First-principles data

With r2SCAN, we obtain for polar orthorhombic (Pca21) Hf0.25Zr0.75O2 with La on 6.25% of the cation sites and compensating vacancies on 1.56% of the O sites (stress-free, one quasi-random Zr23Hf7La2O63 cell, uniform polarization reversal with oxygen crossing the cation planes, through Pbcm) (remark: not checked against measurements) a switching barrier of 139.4 meV per formula unit, an energy of the reversed state relative to the start, with the dopants left in place of 5.9 meV per formula unit and a spontaneous polarization (half the charge switched along c) of 66.4 μC/cm².

Calculations on (Zn, Si)-codoped w-Al0.75Sc0.25N with Zn on 4.17% and Si on 4.17% of cation sites (stress-free, one quasi-random Al32Sc12Si2Zn2N48 cell, uniform polarization reversal through the layered hexagonal structure) with PBEsol (remark: not checked against measurements) yield a switching barrier of 98.6 meV per formula unit, an energy of the reversed state relative to the start, with the dopants left in place of 5.0 meV per formula unit and a spontaneous polarization (half the charge switched along c) of 116.3 μC/cm².